Calculated properties

1. Sc₂Ge₂Te₇ [C2/m, #12]: rSCAN electronic DOS in a window of about ±0.4 eV centered on the Fermi energy 0.440 states/eV per atom
2. WMnCoGa [I4/mmm]: HSE06 electronic DOS in a window of about ±0.4 eV centered on the Fermi energy 0.518 states/eV per atom, isotropic shear modulus μ (Hill approximation) 92.40 GPa, Young's modulus (Voigt–Reuss–Hill average) 246.1 GPa, highest Γ-point phonon frequency of the simulation cell 302.2 1/cm, Poisson's ratio from the Hill-averaged bulk and shear moduli 0.331, longitudinal wave velocity of the polycrystalline aggregate 5.451 km/s
3. AlGa₄BN₂As₄ [Cm, #8]: PBEsol electronic DOS in a window of about ±0.4 eV centered on the Fermi energy 0.091 states/eV per atom, isotropic shear modulus μ (Hill approximation) 47.67 GPa, Young's modulus (Voigt–Reuss–Hill average) 122.3 GPa, highest Γ-point phonon frequency of the simulation cell 616.3 1/cm, excess enthalpy over a mechanical mixture of P3m1 Ga₂AlNAs₂ and P3m1 Ga₂BNAs₂ 18.04 meV/atom, Poisson's ratio from the Hill-averaged bulk and shear moduli 0.283
4. Sn₈Ni₂AuPd [I4/mmm, #139]: AM05 electronic DOS in a window of about ±0.4 eV centered on the Fermi energy 0.421 states/eV per atom, excess enthalpy over a mechanical mixture of P4/mmm PdNiSn₄ and P4/mmm AuNiSn₄ 1.574 meV/atom
5. ordered CaMnSn₀.₇₅Ge₀.₂₅ [I4mm, #107], in the Sr₄Mn₄Sn₃Ge lattice: r2SCAN electronic DOS in a window of about ±0.4 eV centered on the Fermi energy 0.397 states/eV per atom, spin polarisation near the Fermi level -18.94 %, largest single-site spin moment (m_max) 4.329 μB
6. Ti₃C₂Ta [P6₃/mmc, #194]: rev-vdW-DF2 electronic DOS in a window of about ±0.4 eV centered on the Fermi energy 0.610 states/eV per atom
7. Hf4ZrS9Te [P3m1], +3% uniaxial strain along [11-20], other dimensions held: SCAN+rVV10 electronic DOS in a window of about ±0.4 eV centered on the Fermi energy 0.198 states/eV per atom
8. rock-salt TiC [Fm-3m]: HSE06 electronic DOS in a window of about ±0.4 eV centered on the Fermi energy 0.101 states/eV per atom, highest Γ-point phonon frequency of the simulation cell 677.6 1/cm
9. PbSnCo [Ima2, #46]: LDA electronic DOS in a window of about ±0.4 eV centered on the Fermi energy 0.668 states/eV per atom
10. TiSi₄TaC₆ [P3m1, #156], (101̄0) plane strained biaxially by +1.2%: r2SCAN (remark: doubtful: the average over energy may be far from the value at the Fermi level itself, and can even change the other way) electronic DOS in a window of about ±0.4 eV centered on the Fermi energy 0.171 states/eV per atom
11. Cd₂Ru [I4/mcm, #140], in the RuSn₂ lattice: r²SCAN+D3(BJ) electronic DOS in a window of about ±0.4 eV centered on the Fermi energy 0.682 states/eV per atom
12. Sc2CuRh3Si4 [C222]: PBEsol electronic DOS in a window of about ±0.4 eV centered on the Fermi energy 0.444 states/eV per atom, isotropic shear modulus μ (Hill approximation) 73.32 GPa, Young's modulus (Voigt–Reuss–Hill average) 191.8 GPa, highest Γ-point phonon frequency of the simulation cell 517.0 1/cm, excess enthalpy over a mechanical mixture of I4/mmm ScRh₂Si₂ and I4/mmm ScCu₂Si₂ 19.01 meV/atom, Poisson's ratio from the Hill-averaged bulk and shear moduli 0.308